PbCdSeTe(11-20) surface [R3m, rhombohedral], 8.7 Å thin film by DFT-PBE → EA 3.45 eV
LaPt2GeSi, (010)-oriented film, ~11 Å slab cut parallel to the {100} planes of the tetragonal parent structure by BLYP → density of states within about 0.2 eV of the Fermi energy 0.451 states/eV per atom
GaAlAs2 [P2/m, monoclinic] by DFT-PBE → calculated electronic gap between occupied and empty levels 0.132 eV
rock-salt YSb [Fm-3m], (001) surface, 6.1 Å film by DFT-PBEsol (remark: doubtful) → density of states within about 0.2 eV of the Fermi energy 0.099 states/eV per atom
RuSeTe [Pmn21, orthorhombic] by DFT-PBE → unit-cell edge length a 3.939 Å, b-axis length 5.128 Å, c-axis length 6.249 Å
SiGe [Pm] by GFN1-xTB (tight binding) → mean atomic volume 23.1 Å³/atom
VNbO4 [Pmma, orthorhombic] by CHGNet 0.3.0 (machine-learned potential) (remark: doubtful: it relaxed to a cell whose proportions differ from the given one's by over 8%; without LO-TO splitting) → highest optical phonon frequency at Γ 775 cm^-1
YIrAl [Imma, orthorhombic], Zn_Al, doped with 12.5% zinc by DFT-PBEsol → density of states within about 0.4 eV of the Fermi energy 0.625 states/eV per atom
Ge2SSe, Sb substituting for S (site 1 of 2) in a sheet, 25% Sb by HSEsol → work function Φ 4.57 eV
ScNbO4 [I41/a, tetragonal] by DFT-r2SCAN → mass per unit volume 5.091 g cm⁻³, ⟨dNN⟩ 1.932 Å, unit-cell edge length a 5.006 Å, c-axis length 10.51 Å, average distance from Nb to its 4 nearest neighbors 1.885 Å
β-Si3N4(0001) surface, 4.4 Å thin film by DFT-PBEsol → ⟨dNN⟩ 1.670 Å, extent of the slab's atomic coordinates along the surface normal 3.614 Å, minimum nearest-neighbour distance 1.613 Å
Heusler FeCo2In by DFT-PBEsol (remark: doubtful: the average over energy may be far from the value at the Fermi level itself, and can even change the other way) → density of states within about 0.4 eV of the Fermi energy 0.597 states/eV per atom, spin polarisation near the Fermi level -29.69 %
TaNb4CN4 [P3m1, trigonal], neutral V_N (site 2 of 4), calculated in a cell of 40 atoms by DFT-PBE → mean radial displacement of the defect's first coordination shell (positive outward) 0.021 Å, greatest distance moved by any host atom 0.022 Å
In3GaAs2Sb2(010) surface [Cm, monoclinic], 6.6 Å thin film by DFT-PBEsol → calculated minimum direct energy gap 0.497 eV
WMoSe2Te2 [P3m1, trigonal], Cr_W, 1 out of 4 by SCAN (remark: doubtful) → calculated width of the largest electronic gap close to EF 0.577 eV, calculated electronic gap between occupied and empty levels 0.577 eV
MnCoF4, (100)-oriented film, ~10 Å slab cut parallel to the {110} planes of the tetragonal parent structure by DFT-r2SCAN (remark: not the ground state) → maximum site-projected spin moment 4.235 μB
CsCl-type CoSi(110) surface, 7.8 Å thin film by DFT (LDA) → net spin moment 0.00 Bohr magnetons per atom
MoNiSi [F-43m] by DFT-PBE → mean atomic volume 14.7 Å³/atom
wurtzite AlN [P63mc], (11-20) surface, 9.3 Å film by DFT-r2SCAN → EA 2.52 eV; vs measured: AlN (P63mc): electron affinity = 1.9 eV
La2Ni4Si3Ge [Amm2] by DFT-PBE → density of states within about 0.4 eV of the Fermi energy 0.732 states/eV per atom, E_mix (ref. LaNi2Ge2 and LaNi2Si2, both I4/mmm) -1.627 meV/atom
Bi2GaSbS6, 2D slab by DFT-PBEsol → ⟨dNN⟩ 2.569 Å, thickness between the outermost atoms 6.567 Å, unit-cell edge length a 3.789 Å, b-axis length 6.808 Å, average distance from Sb to its 3 nearest neighbors 2.597 Å
W4GaS8 [F-43m] by PET-OMat-S (machine-learned potential) → bulk modulus K 88 GPa
C(10-11) surface [R-3, rhombohedral], film thickness: 7.1 Å, termination: H by DFT-PBEsol → EA 1.03 eV
ScAl3N4(11-20) surface [P3m1, trigonal], 4.8 Å thin film by SevenNet-0+D3(BJ) (machine-learned potential) → surface formation energy 2.15 J/m^2